[ωB97X-D3(BJ)] gaseous GaMe2(OCH2CF3)⁺, doublet, cation of: dimethyl(2,2,2-trifluoroethoxo)gallium: shortest central atom–ligand distance d(Ga–C) = 1.932 Å, largest Ga–C separation between centre and ligand = 2.252 Å, gallium–oxygen distance = 1.767 Å, bond angle ∠(C–Ga–C) = 105 deg, minimum C-Ga-O angle = 101 deg, widest angle at gallium between Ga–C and Ga–O bonds = 149 deg